Simulation summary

r2SCAN-D4//ωB97X-D3(BJ) gives the gas-phase ion-pair formation e⁻ + SnMe2(OH) → SnMe(OH)⁺ + CH3⁻ + e⁻ (remark: not checked against measurements) a thermochemical onset at 0 K of 9.40 eV.
r2SCAN-D4//ωB97X-D3(BJ) predicts that the formation of the ZnI⁺/Cl⁻ ion pair in electron collisions with free ZnClI molecules (remark: not checked against measurements) has a thermochemical onset at 0 K of 9.22 eV.
PBE0-D3(BJ)//ωB97X-D3(BJ) gives the gas-phase dissociative ionization e⁻ + MnMe2 → MnMe⁺ + CH3 + 2 e⁻ (remark: not checked against measurements) a thermochemical onset at 0 K of 9.25 eV.
PBE0-D3(BJ)//ωB97X-D3(BJ) predicts that the reaction W(O)H2(g) + e⁻ → W(O)H⁺(g) + H(g) + 2e⁻ (remark: not checked against measurements) has a thermochemical onset at 0 K of 11.15 eV.
PBE0-D3(BJ)//ωB97X-D3(BJ) gives the appearance of F⁺ from gaseous MoHF2 under electron impact (co-products: MoHF + 2 e⁻) (remark: not checked against measurements) a thermochemical onset at 0 K of 22.66 eV.
B2GP-PLYP-D3(BJ)//ωB97X-D3(BJ) predicts that the gas-phase ion-pair formation e⁻ + GaMe2(NCO) → GaMe2⁺ + NCO⁻ + e⁻ (remark: not checked against measurements) has a thermochemical onset at 0 K of 7.11 eV.
B2GP-PLYP-D3(BJ)//ωB97X-D3(BJ) gives the gas-phase dissociative electron attachment e⁻ + GaCl2(OH2) → GaCl2⁻ + H2O (remark: not checked against measurements) a thermochemical onset at 0 K of -2.46 eV.
r2SCAN-D4//ωB97X-D3(BJ) predicts that the gas-phase dissociative ionization e⁻ + IrOI → IrI⁺ + O + 2 e⁻ (remark: not checked against measurements; a ground state's spin is unsure) has a thermochemical onset at 0 K of 13.74 eV.
r2SCAN-D4//ωB97X-D3(BJ) gives the gas-phase dissociative electron attachment e⁻ + GeMe3(OSiMe3) → GeMe2(OSiMe3) + CH3⁻ (remark: not checked against measurements) a thermochemical onset at 0 K of 3.28 eV.
r2SCAN-D4//ωB97X-D3(BJ) gives the gas-phase dissociative ionization e⁻ + Ru(C2Me2)(CO)3 → Ru(C2Me2)(CO)2 + CO⁺ + 2 e⁻ (C2Me2: 2-butyne) (remark: not checked against measurements) a thermochemical onset at 0 K of 15.49 eV.
ωB97M-V//ωB97X-D3(BJ) predicts that the gas-phase ion-pair formation e⁻ + Rh(allyl)(CO)2 → Rh(CO)2⁻ + allyl⁺ + e⁻ (remark: not checked against measurements) has a thermochemical onset at 0 K of 9.45 eV.
CCSD(T)//ωB97X-D3(BJ) gives the gas-phase dissociative electron attachment e⁻ + SiH2(vinyl) → SiH(vinyl) + H⁻ (remark: not checked against measurements) a thermochemical onset at 0 K of 2.08 eV.
ωB97M-V//ωB97X-D3(BJ) gives the gas-phase dissociative ionization e⁻ + GeH3(OMe) → GeH3 + OCH3⁺ (rearranged) + 2 e⁻ (remark: not checked against measurements) a thermochemical onset at 0 K of 10.80 eV.
r2SCAN-D4//ωB97X-D3(BJ) predicts that SiOI⁻ formation by electron attachment to gas-phase SiOI2 with loss of a neutral iodine atom (remark: not checked against measurements) has a thermochemical onset at 0 K of -0.46 eV.
PBE0-D3(BJ)//ωB97X-D3(BJ) gives the gas-phase dissociative ionization e⁻ + Ru(allyl)Cl(CO)3 → Ru(allyl)(CO)3 + Cl⁺ + 2 e⁻ (remark: not checked against measurements) a thermochemical onset at 0 K of 16.39 eV.
PBE0-D3(BJ)//ωB97X-D3(BJ) gives dissociative attachment (e + MoH → Mo + H⁻, gas phase) (remark: not checked against measurements) a thermochemical onset at 0 K of 1.67 eV.